Computed values

When non-crystalline GaInZnO$_{x}$ (Ga:In:Zn = 41:32:27) is calculated with r2SCAN+rVV10 (remark: a learned potential made the glass), the average Born effective charge of Ga is 2.88 e, the average Born effective charge of In is 3.20 e, the average Born effective charge of O is -2.03 e and the average Born effective charge of Zn is 2.11 e.
When non-crystalline Se$_{0.73}$Si$_{0.15}$Ge$_{0.12}$ is calculated with r2SCAN+rVV10 (remark: a learned potential made the glass), the average Born effective charge of Ge is 2.28 e, the average Born effective charge of Se is -0.85 e and the average Born effective charge of Si is 2.29 e.
When non-crystalline Nb$_{0.39}$Si$_{0.37}$Ge$_{0.24}$O$_{2.2}$ is calculated with r2SCAN+rVV10 (remark: a learned potential made the glass; the cells have voids), the average Born effective charge of Ge is 3.62 e, the average Born effective charge of Nb is 5.27 e, the average Born effective charge of O is -1.95 e and the average Born effective charge of Si is 3.65 e.
We ran r2SCAN+rVV10 on non-crystalline Ta$_{0.69}$Si$_{0.31}$O$_{2.34}$ (remark: a learned potential made the glass) and found that its average Born effective charge of O is -2.23 e, its average Born effective charge of Si is 3.84 e and its average Born effective charge of Ta is 5.89 e.
We ran r2SCAN+rVV10 on non-crystalline Ta$_{0.8}$Al$_{0.12}$Nb$_{0.08}$O$_{2.38}$ (remark: a learned potential made the glass) and found that its average Born effective charge of Al is 3.43 e, its average Born effective charge of Nb is 5.53 e, its average Born effective charge of O is -2.42 e and its average Born effective charge of Ta is 6.07 e.
We ran r2SCAN+rVV10 on non-crystalline Ta$_{0.59}$Al$_{0.41}$O$_{2.09}$ (remark: a learned potential made the glass) and found that its average Born effective charge of Al is 3.18 e, its average Born effective charge of O is -2.15 e and its average Born effective charge of Ta is 5.39 e.
We ran r2SCAN+rVV10 on amorphous In19Si17Se64 (remark: a learned potential made the glass) and found that its average Born effective charge of In is 2.79 e, its average Born effective charge of Se is -1.46 e and its average Born effective charge of Si is 2.39 e.
When amorphous Ge31Sb16As11Se42 is calculated with r2SCAN+rVV10 (remark: a learned potential made the glass), the average Born effective charge of As is -0.44 e, the average Born effective charge of Ge is 1.93 e, the average Born effective charge of Sb is 1.46 e and the average Born effective charge of Se is -1.92 e.
We ran r2SCAN+rVV10 on amorphous In47Zn30Ga23 oxide (remark: a learned potential made the glass) and found that its average Born effective charge of Ga is 2.95 e, its average Born effective charge of In is 3.22 e, its average Born effective charge of O is -2.09 e and its average Born effective charge of Zn is 2.13 e.
When non-crystalline Al$_{0.95}$La$_{0.05}$O$_{x}$ is calculated with r2SCAN+rVV10 (remark: a learned potential made the glass), the average Born effective charge of Al is 2.76 e, the average Born effective charge of La is 3.88 e and the average Born effective charge of O is -1.88 e.
We ran r2SCAN+rVV10 on amorphous Lu2O3 (remark: a learned potential made the glass) and found that its average Born effective charge of Lu is 3.56 e and its average Born effective charge of O is -2.37 e.
When non-crystalline Si$_{0.56}$Al$_{0.44}$O$_{1.78}$ is calculated with r2SCAN+rVV10 (remark: a learned potential made the glass), the average Born effective charge of Al is 2.69 e, the average Born effective charge of O is -1.67 e and the average Born effective charge of Si is 3.18 e.
When amorphous Ta61Mg39 oxide is calculated with r2SCAN+rVV10 (remark: a learned potential made the glass), the average Born effective charge of Mg is 2.31 e, the average Born effective charge of O is -2.24 e and the average Born effective charge of Ta is 5.56 e.
When non-crystalline Hf$_{0.59}$La$_{0.24}$Al$_{0.17}$O$_{1.79}$ is calculated with r2SCAN+rVV10 (remark: a learned potential made the glass), the average Born effective charge of Al is 2.94 e, the average Born effective charge of Hf is 4.79 e, the average Born effective charge of La is 4.19 e and the average Born effective charge of O is -2.41 e.
When non-crystalline La$_{0.61}$Al$_{0.29}$Ba$_{0.1}$O$_{1.45}$ is calculated with r2SCAN+rVV10 (remark: a learned potential made the glass), the average Born effective charge of Al is 2.58 e, the average Born effective charge of Ba is 2.71 e, the average Born effective charge of La is 3.95 e and the average Born effective charge of O is -2.38 e.
We ran r2SCAN+rVV10 on non-crystalline Ta$_{0.77}$Y$_{0.23}$O$_{2.27}$ (remark: a learned potential made the glass) and found that its average Born effective charge of O is -2.43 e, its average Born effective charge of Ta is 5.95 e and its average Born effective charge of Y is 4.16 e.